[HSE06] CaMgTi4O10 (space group Amm2), -0.5% [001] uniaxial strain: theoretical Eg (direct) = 4.702 eV, directionally averaged hole effective mass (harmonic mean) = 2.135 m_e
[HSE06] LaCrH6 (space group R-3m): net spin moment = 0.00 μ_B/atom